orthorhombic BaPdZn$_{2}$ (Cmcm), (001) surface, d$_{slab}$ = 11.3 Å | r2SCAN-L | work function 3.40 eV
trigonal Co$_{2}$Ag (P$\bar{3}$m1), (10$\bar{1}$0) surface, d$_{slab}$ = 9.1 Å | r2SCAN | work function 4.68 eV
orthorhombic YbNiGa (Pnma), (001) surface, d$_{slab}$ = 7.3 Å | r2SCAN | work function 2.70 eV
tetragonal HfNb$_{2}$VC$_{4}$ (I4/mmm), (100) surface, d$_{slab}$ = 4.4 Å | r2SCAN+SOC | work function 3.22 eV
tetragonal Ag$_{4}$Cu (P4/mmm), (110) surface, d$_{slab}$ = 6.1 Å | r2SCAN+D3(BJ) | work function 4.39 eV
TiTa$_{2}$Ge$_{6}$, thin film exposing the (001) face, thickness ≈ 14 Å, indexed as {0001} in the underlying hexagonal cell, Nb substituted for the outermost Ta | HSE06 | work function 4.16 eV
orthorhombic Ta$_{2}$SnSe$_{4}$ (Imm2), (100) surface, d$_{slab}$ = 8.5 Å | HSE06 | work function 4.33 eV
Ti2MoAl (P4/mmm), (110) surface, 11.4 Å film | r2SCAN | work function 4.55 eV
orthorhombic CrMoAs$_{2}$ (Pmc2$_{1}$), (010) surface, d$_{slab}$ = 6.2 Å | r2SCAN | work function 3.34 eV
Pt$_{4}$In, thin film exposing the (100) face, approximately 9 Å thick, {310} in cubic notation, with nickel replacing the outermost platinum | HSE06 (remark: doubtful) | work function 4.36 eV
Sr2Ag6Sn, (10-10) film, about 10 Å thick (on the ordered crystal's own axes), with Cu for the outermost Ag | vdW-DF-cx | work function 2.56 eV
SmCoSb2 (P4/nmm), (100) surface, 4.3 Å film | r2SCAN (remark: doubtful) | work function 4.01 eV
rhombohedral TiV$_{2}$C$_{2}$ (R$\bar{3}$m), (11$\bar{2}$0) surface, d$_{slab}$ = 7.3 Å | HSE03 | work function 3.52 eV
MnPd$_{2}$Ga, thin film exposing the (100) face, ~8 Å thick ({110} of the parent tetragonal lattice) | PBEsol | work function 4.49 eV
trigonal Nb$_{4}$V$_{2}$Mo$_{3}$ (P$\bar{3}$m1), (10$\bar{1}$0) surface, d$_{slab}$ = 15.5 Å | PBEsol | work function 3.98 eV
LaYAgZn (F-43m), (110) surface, 10.3 Å film | PBEsol | work function 3.14 eV